DFT results

When a Zn atom (bonded to 4 O at 1.93 to 2.07 Å) in amorphous ternary oxide containing gallium and zinc in a mole ratio of 1 to 2 (defect-free, quenched sample 7) is calculated with HSE06 on r2SCAN geometries (remark: such values missed their lab check; a learned potential made the glass), the C_Q(⁶⁷Zn) is 15.8 MHz. We ran LAK on r2SCAN geometries on an O atom (bonded to 1 In and 3 Zn; to 1 In and 2 Zn without the defect; 3.17 Å from the defect) at an O vacancy (charge +2; the missing O was bonded to 1 In and 3 Zn; nearest metals In at 1.9 Å, Zn at 2.2 Å, Zn at 2.6 Å, Zn at 3.0 Å and Zn at 3.3 Å) in amorphous ternary oxide containing indium and zinc in a mole ratio of 1 to 1 (remark: such values missed their lab check; a learned potential made the glass; includes a lasting rearrangement of the glass; the sign means little, as η is near 1) and found that its ¹⁷O quadrupole coupling constant (C_Q) is 2.25 MHz. We ran DFT (r2SCAN) on an O atom (bonded to 3 In and 1 Ga; 2.74 Å from the defect) at interstitial H (charge +1; as a hydroxyl; nearest metals In at 2.5 Å, Ga at 2.6 Å, In at 2.7 Å, In at 2.7 Å and In at 2.7 Å) in amorphous oxide with a metal composition of In:Ga:Zn = 3:1:1 (remark: such values missed their lab check; a learned potential made the glass) and found that its ¹⁷O quadrupole coupling constant (C_Q) is 2.33 MHz and its η (EFG) is 0.56. When carbon substituting for oxygen neighboring zirconium substituting for hafnium in monoclinic hafnium oxide (No. 14) (charge -1, spin 1/2, on the O site with 4 Hf at a mean 2.20 Å, about C1 symmetry, nucleus: Hf with 6 O at 2.04 to 2.27 Å and 1 C at 2.27 Å, 2.27 Å from the atom with the most spin) is calculated with PBEsol on HSE06 geometries (remark: this charge is never the stable one), the atomic spin population (Voronoi partitioning) is 0.076 electrons. We ran ωB97M-V/SMD//B3LYP-D4 on the aqueous oxidation of the Si-As bond of SiH2(OH)-AsH2 (a cluster model of arsenic-doped silicon) by H2O2 with NH3 (3 further explicit waters, etchant at 1 mol/L, its parts already together, multistep oxidation) (remark: this method missed its lab check) and found that its Gibbs free energy of the reactant complex relative to the separated reactants at 25 °C is 22.0 kJ/mol, its ΔG‡(TS1) vs. separated reactants (Si–O formation + H transfer, 25 °C) is 47.1 kJ/mol, its free energy of the adduct intermediate relative to the isolated reactants at 25 °C is 31.8 kJ/mol, its free energy of the second transition state (formation of the As-O bond, cleavage of the Si-As and O-O bonds and hydrogen transfer) with respect to the isolated reactants at 25 °C is 57.7 kJ/mol and its Gibbs free energy change from the separated reactants to the product complex at 25 °C is -368.9 kJ/mol. We ran transition-state theory on HSE06-D3(BJ)//r2SCAN+rVV10 on the etch step Cl2(g) → Cl (on a further Si and a further Si) + Cl (on the site's own Si), with the surface's Si-Si parted (the first reaction of Cl2 near the Si-Si back bond of (*Si)2SiF2; once the site has reacted with 1 F2) on F-terminated Si(100)-(2×1) (one F per dimer atom) (1.18 nm² cell) (remark: r2SCAN+rVV10 missed its lab check on barriers; a lower path may exist; another bond may react more easily) and found that its log₁₀[r(1 Torr, 25 °C)/s⁻¹] for reaction from the gas phase (r per free site) is -4.9, its log₁₀[r(1 Torr, 250 °C)/s⁻¹] for reaction from the gas phase (r per free site) is -1.9, its log₁₀[r(1 Torr, 600 °C)/s⁻¹] for reaction from the gas phase (r per free site) is -0.2, its log10 of the rate constant in s⁻¹ for reaction from the adsorbed state at 25 °C is 1.8 and its log10 of the rate constant in s⁻¹ for reaction from the adsorbed state at 250 °C is 6.0. When inward diffusion of P at the Si-terminated tetragonal WSi2(112) surface (1.2 P atoms/nm², from its most stable site on the surface to that up to 2.15 Å deep) is calculated with RPBE on rescaled rev-vdW-DF2 geometries (remark: not checked against measurements; the saddle leads to a state with a displaced host atom), the ZPE-uncorrected overall barrier is 4.69 eV. We ran r2SCAN+rVV10 on N2 adsorbed on Ge(100)-(2×1), with one Cl on each dimer atom (coverage 0.78 per nm², intact) and found that its E_def,surf is 0.00 eV, its adsorbate preparation energy is 0.00 eV, its interaction energy (E_int) of the distorted fragments, adsorbate and surface is -0.09 eV, its non-local dispersion part of the adsorption energy is -0.06 eV, its adsorption ΔZPE is 0.01 eV and its highest harmonic vibrational frequency of the adsorbate is 2426 cm⁻¹. We ran DFT (r2SCAN) on a dangling bond on a Ga atom back-bonded to two Sb and one O, near the interface between Al₂O₃ and GaSb(001) terminated by Ga (0.2 Å into the GaSb from interface 1, the upper cation-terminated (001) face of GaSb against Al2O3, total charge 0, reaction: Ga• + HF → Ga-F + H) (remark: one path at one site in one model; the released atom ends up bonded, not free; an end point may not be fully relaxed; the path dips below its start; the path dips below its end; the reactants have a lower arrangement; the products have a lower arrangement; not checked against measurements) and found that its ΔE_rxn is -0.26 eV. When cobalt substituting for yttrium in C-type yttrium oxide (on the Y site with 6 O neighbours at a mean 2.28 Å, net spin 3 μB at charge -1 and 2 μB at charge -2, in a metastable form at charge -1) is calculated with HISS (remark: one vibration describes it poorly; such barriers missed their lab check, and real ones can be far lower), the classical e⁻ capture barrier (CCD curve crossing, q_initial = -1) is 0.18 eV and the Marcus-theory energy barrier to electron capture, initial charge -1 is 0.12 eV. When an O atom (bonded to 2 In, 1 Ga and 1 Zn; to 2 In and 1 Ga without the defect; 2.91 Å from the defect) at interstitial H (charge +1; as a hydroxyl; nearest metals Zn at 2.6 Å, In at 2.6 Å, In at 2.7 Å, Zn at 2.9 Å and Ga at 3.2 Å) in melt-quenched amorphous InGaZnO₄ (quench rate 270 K/ps) is calculated with DFT (r2SCAN) (remark: not checked against measurements; a learned potential made the glass; includes a lasting rearrangement of the glass; without the cell's charged background, about 0.2 eV higher per unit of positive charge; with the core hole its sign may differ), the initial-state O 1s core-level shift (CLS) from the mean O binding energy in the defect-free film is 0.77 eV and the initial-state oxygen 1s core-electron binding energy minus that of the same atom without the defect is 0.52 eV. When hydrogen in an interstitial position neighboring hydrogen in an interstitial position in wurtzite beryllium oxide (No. 186) (charge 0, C3v symmetry, local vibrational mode: the 3rd highest of 3, mainly a rattling of the whole H2 molecule) is calculated with RPBE at r2SCAN's lattice, the harmonic frequency ω is 1179 cm⁻¹. When the reaction CH3* → CH2* + H* on Si-terminated tetragonal MoSi2(112) precovered with 6.5 CH3 per nm² (1.24 nm² cell) is calculated with rev-vdW-DF2 (remark: the layer has a lower arrangement that the search missed; the surface itself rearranges; the layer rearranges into a higher form than its reference, and a lower one may exist; may include a further rebuilding of the surface), the TS C···H distance (bond cleavage) is 1.61 Å, the magnitude of the imaginary frequency at the transition state in the rigid-slab approximation is 782 cm⁻¹, the q_ads(TS), net Bader charge is -1.14 e and the ZPE correction to Ea,fwd is -0.13 eV. When beryllium diffusion via vacancies in titanium (No. 194) (on Ti's site, paired with a vacancy of Ti) is calculated with RPBE on r2SCAN geometries (remark: the same calculation in r2SCAN missed its lab check on differences between solutes), the activation energy for diffusion including vacancy formation, thermal equilibrium vacancies is 3.01 eV and the diffusion activation energy at constant vacancy concentration is 0.92 eV. We ran RPBE on Ge diffusion along the coincidence interface of Cu(111) with Si-terminated 3C-SiC(111) (matched at 13:9 surface cells, rotated by 13.9°, SiC strained by -1.4% and -1.4%) (remark: the same calculation in r2SCAN missed its lab check; an idealized interface) and found that its vacancy-mediated migration barrier of substitutional Ge on Cu sites along [1̄01], as an Ge–vacancy pair is 0.78 eV and its vacancy-mediated migration barrier of substitutional Ge on Cu sites along [12̄1], as an Ge–vacancy pair is 0.78 eV. When one He atom captured by the Si monovacancy in pentatitanium trisilicide (No. 193) (He next to 2 Ti) is calculated with DFT (r2SCAN), the closest He-Ti contact is 1.92 Å and the off-centre distance of helium from the closest ideal silicon site (vacated) is 1.03 Å.